Q: What does HSE06 hybrid DFT give for the Cs₂KMn₃F₁₂ (1 1 1) surface in C2/c (CsF (out of CsF₂) termination above F, CsF (out of CsF₂) and F, from the bulk band edges)?
A: The ionization potential is 7.29 eV.

Q: What does r2SCAN meta-GGA give for a neutral vacant selenium site (Va(Se)) in Y₆Ge₃SeS₂ in C2/m (Se-rich)?
A: The energy of formation is 4.89 eV.

Q: What does r2SCAN with HSE06 band edges give for interstitial Ga in Bi3Ga5O12 in Ia-3d (remark: further charges may be stable)?
A: The (+3/+1) CTL above the VBM is 2.92 eV and the (+3/+1) CTL below the CBM is 1.49 eV.

Q: What does r2SCAN+rVV10 with HSE06 band edges give for lithium in an interstitial position (Liᵢ) in Cs₂Ni₃S₄ in P6₃/mmc (in the growth that favours it most) (remark: further charges may be stable)?
A: The E_form (EF at midgap) is 1.37 eV.

Q: What does r2SCAN+rVV10 with HSE06 band edges give for nickel on the magnesium site (Ni(Mg)) in ordered Mg₀.₂Cd₀.₈S in I4̄?
A: The (+1/0) CTL above the VBM is 0.62 eV, the (+1/0) CTL below the CBM is 1.96 eV, the (0/-1) CTL above the VBM is 2.42 eV and the (0/-1) CTL below the CBM is 0.16 eV.

Task: estimate the r2SCAN meta-GGA result for a dilute Sc solute in C40 TaSi2 in P6222 (remark: it replaces Ta; with a chemical potential of -1.38 eV for the replaced atom).
Answer: ΔH_sol (elemental solute reference) -1.10 eV

Task: estimate the HSE06 on a learned potential's paths result for migration of the copper vacancy in blossite (Cu₂V₂O₇) (ion charge: 2, path: the easiest).
Answer: migration energy 1.09 eV

Q: What does r2SCAN meta-GGA give for the Ba₅InGa₂ (1 1 2) surface in I4/mcm (2 Ba termination above Ba and, on the other side, Ba termination above 2 Ba)?
A: The average surface energy of the two slab faces is 0.41 J m⁻² and the average of the principal surface stresses (mean of both faces, tension positive) is 0.5 N/m.

Q: What does r2SCAN meta-GGA give for the MgSiAsP (0 0 1) surface in Cc (a half-occupied layer of AsP termination above MgSi, from the bulk band edges)?
A: The electron affinity is 4.19 eV.

Q: What does r2SCAN with HSE06 band edges give for fluorine on the oxygen site (F(O)) in Sr₂Bi₂O₅ in P2₁/m (site 4f at 0.19 0.51 0.93)?
A: The (+1/0) CTL above the VBM is 2.66 eV, the (+1/0) CTL below the CBM is 0.56 eV, the (0/-1) CTL above the VBM is 2.81 eV and the (0/-1) CTL below the CBM is 0.41 eV.

Task: estimate the r2SCAN meta-GGA result for the Ba₂ZrTiO₆ (1 0 0) surface in Fm3̄m (Ba₂O₂ termination above ZrTiO₄, from the bulk band edges).
Answer: ionization potential 3.51 eV

Task: estimate the r2SCAN+rVV10 result for NbS₃ in P2₁/m.
Answer: theoretical monolayer bandgap Eg 0.00 eV

Task: estimate the HSE06 hybrid DFT result for the Mg₂NiTa₂O₈ (1 0 0) surface in C2/c (Mg termination above O, from the bulk band edges).
Answer: ionization potential 6.55 eV

Task: estimate the r2SCAN+rVV10 with HSE06 band edges result for orthorhombic SiP.
Answer: Fermi-level limit for hole doping measured upward from the top of the valence band -0.31 eV and n-type doping limit below the CBM -0.55 eV

Task: estimate the r2SCAN meta-GGA result for Mo migration by the interstitial mechanism in ZrO2 (monoclinic, charge +2, unpaired electrons: 2) (remark: In HSE06 the form with 0 unpaired electrons is 0.13 eV lower, and its own barrier is 3.35 eV; this method missed its lab check).
Answer: activation energy for migration along [1 0 1] 2.56 eV

Q: What does PBE0 give for the sulfur-nitrogen pair (S(O)–Nᵢ) in baddeleyite-type HfO₂ (remark: S_O–N_i(+6) may not be converged; S_O–N_i(+5) can rearrange into a lower defect; S_O–N_i(+5) may not be converged; S_O–N_i can rearrange into a lower defect; a level of S_O–N_i may be missing)?
A: The (+6/+5) CTL above the VBM is 1.18 eV.